With HSE06 on r2SCAN geometries, we obtain for slip by 1/2[1-10] on the (111) plane in AlSb (space group F-43m, no. 216) (in the shuffle set, under 3% compressive strain along the plane's normal, counting the work against that constant stress) (remark: not checked against measurements) a unstable stacking fault energy (relaxed only along the normal) of 1002 mJ/m².
With PBEsol on r2SCAN geometries, we obtain for slip by 1/6[11-2] on the (111) plane in Ru (space group Fm-3m, no. 225) (under 3% compressive strain along the plane's normal, counting the work against that constant stress) (remark: not checked against measurements) a unstable stacking fault energy (relaxed only along the normal) of 671 mJ/m² and a fault energy after the whole slip (relaxed only along the normal) of -797 mJ/m².
Calculations on slip on (010) with slip vector [100] in SiTi (space group Pnma, no. 62) (between atomic planes 1.82 Å apart, axes b < c < a) with PBEsol on r2SCAN geometries (remark: not checked against measurements) yield a unstable stacking fault energy (relaxed only along the normal) of 2362 mJ/m².
Calculations on slip by 1/3[2-1-10] on (0001) in BN (space group P63mc) (in the shuffle set) with PBEsol on r2SCAN geometries (remark: not checked against measurements) yield a unstable stacking fault energy (relaxed only along the normal) of 7194 mJ/m².
With r2SCAN, we obtain for slip by 1/2[1-10] on the (110) plane in NZr (space group Fm-3m, no. 225) (under 3% tensile strain along the plane's normal, counting the work against that constant stress) (remark: not checked against measurements) a unstable stacking fault energy (relaxed only along the normal) of 952 mJ/m², a fraction of the slip at the energy's maximum (relaxed only along the normal) of 0.31 and a greatest restoring stress (relaxed only along the normal) of 16.95 GPa.
Calculations on slip by 1/2[1-10] on the (111) plane in CSi (space group F-43m, no. 216) (in the shuffle set, under 3% tensile strain along the plane's normal, counting the work against that constant stress) with HSE06 on r2SCAN geometries (remark: not checked against measurements) yield a unstable stacking fault energy (relaxed only along the normal) of 4042 mJ/m².
With PBEsol on r2SCAN geometries, we obtain for slip on (110) with slip vector [001] in AlNi (space group Pm-3m, no. 221) (remark: not checked against measurements) a unstable stacking fault energy (relaxed only along the normal) of 1314 mJ/m².
Calculations on slip by 1/2[1-10] on the (111) plane in CdTe (space group F-43m, no. 216) (in the shuffle set, under 3% tensile strain along the plane's normal, counting the work against that constant stress) with LDA on r2SCAN geometries (remark: not checked against measurements) yield a unstable stacking fault energy (also relaxed sideways) of 463 mJ/m².
Calculations on slip by 1/3[2-1-10] on the (0001) plane in GaN (space group P6_3mc, no. 186) (in the shuffle set) with HSE06 on r2SCAN geometries (remark: not checked against measurements) yield a unstable stacking fault energy (relaxed only along the normal) of 2624 mJ/m².
With PBEsol on r2SCAN geometries, we obtain for slip by 1/2[110] on (001) in AuAl2 (space group Fm-3m) (between atomic planes 1.50 Å apart) (remark: not checked against measurements) a unstable stacking fault energy (relaxed only along the normal) of 1958 mJ/m².
With LDA on r2SCAN geometries, we obtain for slip by 1/2[1-10] on (110) in TiN (space group Fm-3m) (under 2% tensile biaxial strain in the plane) (remark: not checked against measurements) a unstable stacking fault energy (relaxed only along the normal) of 1536 mJ/m².
Calculations on slip by 1/6[11-2] on (111) in Pt3Ti (space group Pm-3m) (between atomic planes 2.26 Å apart) with PBEsol on r2SCAN geometries (remark: not checked against measurements; the energy rises all the way to the end) yield a unstable stacking fault energy (relaxed only along the normal) of 593 mJ/m².
With r2SCAN, we obtain for slip by 1/2[1-10] on the (110) plane in CTa (space group Fm-3m, no. 225) (under 2% compressive biaxial strain in the plane) (remark: not checked against measurements) a unstable stacking fault energy (relaxed only along the normal) of 1640 mJ/m², a fraction of the slip at the energy's maximum (relaxed only along the normal) of 0.5 and a greatest restoring stress (relaxed only along the normal) of 27.40 GPa.
With RPBE on r2SCAN geometries, we obtain for slip by 1/2[11-1] on the (112) plane in Al3Ta (space group I4/mmm, no. 139) (between atomic planes 2.29 Å apart) (remark: not checked against measurements) a unstable stacking fault energy (relaxed only along the normal) of 1634 mJ/m².
With RPBE on r2SCAN geometries, we obtain for slip by 1/2[1-10] on (111) in CoSi2 (space group Fm-3m) (between atomic planes 1.54 Å apart, under 3% compressive strain along the plane's normal, counting the work against that constant stress) (remark: not checked against measurements) a unstable stacking fault energy (relaxed only along the normal) of 1568 mJ/m².
With RPBE on r2SCAN geometries, we obtain for slip on (110) with slip vector [001] in AlRu (space group Pm-3m, no. 221) (under 2% compressive biaxial strain in the plane) (remark: not checked against measurements) a unstable stacking fault energy (relaxed only along the normal) of 974 mJ/m².
With RPBE on r2SCAN geometries, we obtain for slip on (001) with slip vector [100] in NiSi2 (space group Fm-3m, no. 225) (between atomic planes 1.35 Å apart) (remark: not checked against measurements) a unstable stacking fault energy (also relaxed sideways) of 1305 mJ/m².
Calculations on slip by 1/2[1-10] on the (111) plane in Ge (space group Fd-3m, no. 227) (in the shuffle set, with 10×10²⁰ free electrons per cm³) with PBEsol on r2SCAN geometries (remark: not checked against measurements) yield a unstable stacking fault energy (also relaxed sideways) of 866 mJ/m².
Calculations on slip by 1/6[11-2] on (111) in Cu3Au (space group Pm-3m) (between atomic planes 2.12 Å apart, under 2% tensile biaxial strain in the plane) with LDA on r2SCAN geometries (remark: not checked against measurements) yield a unstable stacking fault energy (relaxed only along the normal) of 246 mJ/m² and a fault energy after the whole slip (relaxed only along the normal) of 208 mJ/m².
With PBEsol on r2SCAN geometries, we obtain for slip by 1/2[1-11] on the (110) plane in CuZn (space group Pm-3m, no. 221) (remark: not checked against measurements) a unstable stacking fault energy (relaxed only along the normal) of 428 mJ/m² and a fault energy after the whole slip (relaxed only along the normal) of 101 mJ/m².
Calculations on slip on (110) with slip vector [001] in AlCo (space group Pm-3m, no. 221) with RPBE on r2SCAN geometries (remark: not checked against measurements) yield a unstable stacking fault energy (relaxed only along the normal) of 1768 mJ/m².
Calculations on slip by 1/2[1-10] on the (111) plane in AsGa (space group F-43m, no. 216) (in the shuffle set) with r2SCAN (remark: not checked against measurements) yield a unstable stacking fault energy (relaxed only along the normal) of 1350 mJ/m², a fraction of the slip at the energy's maximum (relaxed only along the normal) of 0.5 and a greatest restoring stress (relaxed only along the normal) of 11.29 GPa.
Calculations on slip by 1/2[1-10] on the (111) plane in CdS (space group F-43m, no. 216) (in the shuffle set) with LDA on r2SCAN geometries (remark: not checked against measurements) yield a unstable stacking fault energy (relaxed only along the normal) of 552 mJ/m².
With r2SCAN, we obtain for slip by 1/2[1-10] on the (111) plane in AlAs (space group F-43m, no. 216) (in the shuffle set, with 2×10²⁰ free holes per cm³) (remark: not checked against measurements) a unstable stacking fault energy (relaxed only along the normal) of 1243 mJ/m², a fraction of the slip at the energy's maximum (relaxed only along the normal) of 0.5 and a greatest restoring stress (relaxed only along the normal) of 10.43 GPa.